We ran PET-OMat-S (machine-learned potential) on TiCrH [Amm2] and found that its formation energy is -0.07 eV/atom. We ran revPBE on palladium monogermanide [P213] (remark: doubtful: it includes the strain energy of another functional's geometry) and found that its formation energy is -0.33 eV/atom. We ran MACE-MPA-0 (machine-learned potential) on thortveitite-type magnesium diphosphate and found that its formation energy is -2.71 eV/atom. We ran SevenNet-l3i5 (machine-learned potential) on rock-salt silver(I) chloride and found that its formation energy is -0.46 eV/atom. In experiments on it, the formation enthalpy is -30.36 kcal/mol, or -0.6583 eV/atom (NaCl type, 298 K).